reaction Ru(EtCp)(dmpd)* + O* → Ru(CH3C(CH2)CC(CH2)CH3)(EtCp)* + OH* on Ru(10-11), dmpd: 2,4-dimethylpentadienyl / harmonic transition-state theory on RPBE//rev-vdW-DF2 / log₁₀(k_1/s⁻¹), forward step, per site with θ = 1 for each adsorbed reactant, T = 200 °C: -3.2 / log₁₀(k_1/s⁻¹), forward step, per site with θ = 1 for each adsorbed reactant, T = 300 °C: -0.3 / log₁₀(k_1/s⁻¹), forward step, per site with θ = 1 for each adsorbed reactant, T = 400 °C: 1.8 / log₁₀(k_−1/s⁻¹), reverse step, per site with θ = 1 for each reacting adsorbate, T = 300 °C: -16.4
H-transfer step from adsorbed CH₃CH₂CH₃ to the Mo(111) surface, CH₃CH₂CH₃* → CH₃CH₂CH₂* + H* / harmonic transition-state theory on RPBE//rev-vdW-DF2 (remark: the reactant is unbound in this method, so this means little) / decadic logarithm of the forward rate coefficient in s⁻¹ at 200 °C: 5.3 / decadic logarithm of the forward rate coefficient in s⁻¹ at 300 °C: 6.5 / decadic logarithm of the forward rate coefficient in s⁻¹ at 400 °C: 7.4